DFT results

1. monoclinic Hg3Cu7 (C2/m), uniaxial strain ∥ [001]: +1.5%: r²SCAN (remark: doubtful) strain energy Es 0.807 meV per atom
2. monoclinic ZnIn2SnN4 (Pm): r²SCAN mean distance d_avg of the 4 nearest atoms from the In site 2.147 Å
3. cubic ScPtAgAl (F-43m): MACE-MPA-0 (machine-learned potential) (remark: without LO-TO splitting) highest-frequency Γ mode without LO–TO splitting 248 cm⁻¹
4. orthorhombic Cs2AuAs (Cmcm): PBEsol polycrystalline transverse sound velocity 0.980 km s⁻¹, Debye temperature ΘD from the average sound velocity 99.99 K
5. trigonal Pb2Zn3SnS6 (P3m1): PBEsol (remark: without LO-TO splitting) highest-frequency Γ mode without LO–TO splitting 266 cm⁻¹
6. tetragonal Zn3SnSe2Te2 (P4/mmm): PET-OMAD-S (machine-learned potential) enthalpy of formation -0.22 eV/atom
7. monoclinic I2Br (C2), uniaxial strain ∥ [100]: -0.5%: rev-vdW-DF2 average electron effective mass 0.71 m_0
8. monoclinic Ce2CuAuO2S2 (P21/m): SevenNet-l3i5 (machine-learned potential) (remark: without LO-TO splitting) highest-frequency Γ mode without LO–TO splitting 424 cm⁻¹
9. tetragonal Ni3Au4 (I4/mmm): OFR2 (remark: doubtful: it includes the strain energy of another functional's geometry) enthalpy of formation 0.07 eV/atom
10. tetragonal TiPt5P (P4/mmm), +2% (001) biaxial strain: r²SCAN strain perpendicular to the (001) plane -2.176 %
11. tetragonal TiNi2Zn (P4/mmm): LDA lowest ω_opt(Γ) (< 0 if imaginary) 171.0 cm⁻¹
12. rhombohedral Rb2GeSe2O8 (R-3m): HSE06 single-crystal elastic constant C33 74.22 GPa, single-crystal elastic constant C44 16.58 GPa, ν (Hill average) 0.292, polycrystalline longitudinal sound velocity 3.990 km s⁻¹, polycrystalline transverse sound velocity 2.163 km s⁻¹, Debye temperature ΘD from the average sound velocity 286.5 K
13. rhombohedral MgLa2HfO6 (R-3): LDA cell volume per atom 12.5 Å^3/atom
14. cubic palladium monotelluride (Fm-3m): WC electronic DOS in a window of about ±0.2 eV centered on the Fermi energy 0.630 states/eV per atom, Fermi velocity averaged over the Fermi surface 9.351 10⁵ m/s
15. MnNiV2O7 (C2), -3% uniaxial strain along [001]: r2SCAN+rVV10 (remark: not the ground state) net magnetization 0.64 μB/atom
16. GeSi12C (R3m), +1.5% biaxial strain in the (0001) plane: GFN1-xTB (tight binding) (remark: doubtful: the gap is so narrow that the bands may be crossed or inverted) calculated band gap 0.14 eV
17. monoclinic SrCuCrS3 (P21/m), parallel magnetic moments: HSE06 (remark: doubtful) calculated band gap 1.43 eV
18. Pd9Ni2Se (P4/mmm), on the lattice of Pd9Ni2Te: HSE06 (remark: doubtful) net magnetization 0.47 μB/atom
19. fcc argon: mTASK (remark: doubtful) hole eff. mass (directional harmonic avg.) 3.563 m_0
20. hexagonal TiPt3SiGe (P-6m2): mBEEF (remark: doubtful: it includes the strain energy of another functional's geometry) enthalpy of formation -0.41 eV/atom
21. triclinic CH7Ga3O (P-1): HSE06+BSE binding energy E_bind of the lowest momentum-direct exciton 1.169 eV, first bright exciton energy EX 2.739 eV
22. cubic Li2CdSn (Fm-3m), fixed Li2CdGe cell: LDA electronic DOS in a window of about ±0.2 eV centered on the Fermi energy 0.271 states/eV per atom, Fermi velocity averaged over the Fermi surface 10.22 10⁵ m/s, Voigt–Reuss–Hill shear modulus 42.26 GPa, E_VRH 108.9 GPa, single-crystal elastic constant C11 111.7 GPa, single-crystal elastic constant C12 72.77 GPa
23. tetragonal MgHfZnCd (I4/mmm): PBEsol enthalpy of formation -0.11 eV/atom
24. trigonal RuAuF6 (P-31c): BEEF-vdW calculated band gap 0.19 eV